Calculated properties

Formula & Space group & Case & Theory & Remark & Result \\
\hline
the gas-phase ion-pair formation e⁻ + AlH3(AsH3) → AlH2(AsH3)⁺ + H⁻ + e⁻ & - & - & B2GP-PLYP-D3(BJ)//ωB97X-D3(BJ) & not checked against measurements & 0 K thermochemical threshold energy 8.88 eV \\
orthorhombic NiSi & Pnma & Fe solute, chemical potentials bounded by the elemental phases or spontaneous vacancy formation, competing compounds not considered & PBEsol on r2SCAN geometries & not checked against measurements & equilibrium activation energy for diffusion by the interstitial mechanism, relative to its most stable site (Ni-rich limit) 3.29 eV; equilibrium activation energy for diffusion by the interstitial mechanism, relative to its most stable site (Si-rich limit) 4.47 eV \\
MoHO2Cl* + H* → MoO2Cl* + H2* on Mo(110) & - & - & harmonic transition-state theory on RPBE//rev-vdW-DF2 & - & log10 of the forward rate coefficient in s⁻¹ per surface site at 200 °C, for unit coverages of the reactants -2.0; log10 of the forward rate coefficient in s⁻¹ per surface site at 300 °C, for unit coverages of the reactants 0.8; log10 of the forward rate coefficient in s⁻¹ per surface site at 400 °C, for unit coverages of the reactants 2.7; base-10 logarithm of the per-site reverse rate constant in s⁻¹ at 300 °C and unit coverages 8.4 \\
amorphous indium zinc oxide with an atomic In:Zn ratio of 5:1 & - & Zn atom (neighbours O at 1.90, 2.00, 2.07 and 2.07 Å; nearest metal In at 2.87 Å; 2.81 Å from the defect) at interstitial H (charge 0; as H on metal; nearest metals Zn at 1.9 Å, Zn at 2.8 Å, Zn at 3.0 Å, In at 3.0 Å and In at 3.1 Å) & LAK on r2SCAN geometries & a learned potential made the glass; this form is never the stable one in HSE06 & l = 0 component of the spin population in the atom's PAW augmentation sphere -0.002 electrons; n_p↑ − n_p↓ within the atomic PAW sphere -0.002 electrons; d-orbital spin population in the atom's PAW sphere 0.000 electrons \\
zinc blende InP & F-43m & Gd_In, uncharged defects, concentration 1×10^20 cm^-3 & HSE06 (partly with r2SCAN force constants) + T-matrix and Boltzmann transport & the same calculation in r2SCAN missed its lab check & lattice contribution to the thermal conductivity at 200 K 37.4 W/m·K; lattice contribution to the thermal conductivity at 400 K 20.9 W/m·K; lattice contribution to the thermal conductivity at 600 K 14.4 W/m·K \\
gaseous BMe3(NH3)⁺ & - & doublet, cation of: amminetrimethylboron & ωB97X-D3(BJ) & - & smallest boron–carbon internuclear separation (central atom to ligand) 1.571 Å; longest centre–ligand distance r_max(B–C) 2.077 Å; interatomic distance d(B-N) 1.610 Å; smallest ∠(C–B–C) 100 °; maximum bond angle θ(C-B-C) 126 °; min ∠C-B-N 101 ° \\
amorphous indium gallium zinc oxide with an atomic ratio of In:Ga:Zn = 2:2:1 & - & O atom (of a hydroxyl; neighbours In at 2.09 Å (which has 5 O), In at 2.28 Å (6 O); H at 0.977 Å; 0.98 Å from the defect) at interstitial H (charge +1; as a hydroxyl; nearest metals In at 2.4 Å, In at 2.6 Å, Ga at 2.7 Å, In at 3.1 Å and In at 3.3 Å) & DFT-r2SCAN & such values missed their lab check; a learned potential made the glass; includes a lasting rearrangement of the glass; the sign means little, as η is near 1 & electric quadrupole coupling constant C_Q of the O-17 nucleus 5.63 MHz; quadrupole asymmetry parameter η 0.84 \\
gaseous Nb(NtBu)(NEt2)2⁺ & - & singlet, rearranged, cation of: (tert-butylimido)bis(diethylamido)niobium & ωB97X-D3(BJ) & - & Hirshfeld partial charge on niobium 0.84 e \\
α-AlF3(01-12) at its sixfold site & - & ligand transfer F* + Hhfac → hfac* + HF, which hands hfac to a top Al atom (originally bonded to 6 F), 1.92 nm² cell & r2SCAN+rVV10 & - & net Bader charge on the reacting Al atom at the saddle point 2.67 e; net Bader charge on the reacting F atom at the saddle point -0.79 e; net Bader charge on the reacting H atom at the saddle point 0.74 e; net Bader charge on the reacting O atom at the saddle point -1.27 e \\
the gas-phase protolysis SiH4 + HCl → SiH3Cl + H2 & - & - & PBE0-D3(BJ)//ωB97X-D3(BJ) & - & heat of reaction ΔH at 298 K -73.2 kJ/mol \\
amorphous Si2N2O with 1.7 NH2, 3.4 OH and 3.4 NH per nm² & - & reaction O-H* + Hf(NMe2)4 → O-Hf(NMe2)3* + HNMe2 (with further changes of bonds; Hf(NMe2)4 = tetrakis(dimethylamido)hafnium), 1.18 nm² cell & ωB97M-V//r2SCAN+rVV10 & r2SCAN+rVV10 missed its lab check on barriers; its edge-sharing tetrahedra may be unusually reactive; one patch of a glass that a learned potential made; the slab has a lower form & E_TS relative to the separated reactants -1.70 eV; maximum barrier from a local minimum on the reaction path 0.19 eV \\
the reaction Rh(EtCp)(chd)(g) + 9/2 CH3CH(CH3)OH(g) → Rh(s) + 9/2 CH3C(CH3)O(g) + 13/2 C2H4(g) & - & chd: 1,3-cyclohexadiene & rev-vdW-DF2 & this method missed its lab check, putting depositions too far uphill & ZPE-uncorrected reaction energy (electronic energies only) 4.89 eV; Gibbs free energy change at 200 °C for gaseous reactants and products each at 1 bar -0.64 eV; Gibbs free energy change at 300 °C for gaseous reactants and products each at 1 bar -1.65 eV; Gibbs free energy change at 400 °C for gaseous reactants and products each at 1 bar -2.66 eV \\